gas-phase formation of TaBr4Cl and TiBrCl3 from TaBr5 and TiCl4 via ligand exchange by ωB97M-V on a saddle from the learned potential OrbMol-v2 (remark: not checked against measurements; DFT didn't confirm this saddle) → electronic energy of the transition structure in step 1 of the 2-step singlet mechanism referenced to the isolated reactants -21.1 kJ mol⁻¹